Simulation summary

compound	symmetry	system	functional	remark	result
LiMnSb	#129	neutral H(i), 24-atom cell	PBEsol	doubtful: this method may have relaxed the cell to another structure than the given one	net spin moment of the cell 0.111 μB
NbMo2Se4Te2	#8	2D sheet, 1 layer	r2SCAN+D3(BJ)	-	energy of formation -0.55 eV per atom
Sr2Cu3O5	#65	Lu(Sr), 1 in 8	BLYP	doubtful: it includes the strain energy of another functional's geometry	substitution energy -1.60 eV
La3Co3Sb	#176	(0001)-oriented surface, 4.2 Å film	r2SCAN	-	density of states within about 0.2 eV of the Fermi level 0.542 states/eV per atom; largest spin moment on one atom 0.000 μB
chalcopyrite magnesium silicon arsenide	-	Fe(Mg), 1 in 10	PBEsol	-	theoretical gap between filled and empty levels 0.058 eV
Ta3WRu2	P4/mmm	(101) surface, 12.0 Å film	PBEsol	-	density of states within about 0.2 eV of the Fermi level 0.837 states/eV per atom
RuRh4Al5	#123	(110)-oriented surface, 4.2 Å film	r2SCAN+SOC	-	density of states within about 0.2 eV of the Fermi level 0.618 states/eV per atom
Cu2SnTe3	#44	(010)-oriented surface, 19.3 Å film	LDA	doubtful: it includes the strain energy of another functional's geometry	surface energy 0.42 J/m²
Ta2NbMoCo12	#5	neutral V(Co) (site 3 of 6), 32-atom cell, from the pure elements	HSE06	doubtful: it includes the strain energy of another functional's geometry	defect formation energy 1.26 eV
Cd2Sn2AsSb3	#5	neutral Cd(As), 32-atom cell	r2SCAN	-	mean outward shift of the defect site's first shell of neighbours 0.179 Å; largest shift of a host atom 0.394 Å
Mn3Fe	#139	(100)-oriented surface, 8.7 Å film	PET-OMat-S (machine-learned potential)	-	surface energy 2.70 J/m²
Zr3Se2Te4	#164	Sn(Zr) (next to 6 Te), 1 in 12	r2SCAN+D3(BJ)	-	lattice constant a 3.930 Å; lattice constant c 19.75 Å; mean distance from the doped site to its 6 nearest neighbours 2.942 Å; change in volume per atom 1.330 %
NbPt2Pd6	C2/m	(001) surface, 11.8 Å film	r2SCAN	-	work function 4.94 eV
Au2Cu13	#2	(100)-oriented surface, 10.7 Å film	EAM (force field)	-	surface energy 1.58 J/m²
YHf2N3	#164	(11-20)-oriented surface, 8.1 Å film	PET-OMAD-S (machine-learned potential)	-	surface energy 2.60 J/m²
Pt2Ge	#139	neutral V(Pt), 24-atom cell	HSE06	-	density of states within about 0.4 eV of the Fermi level 0.251 states/eV per atom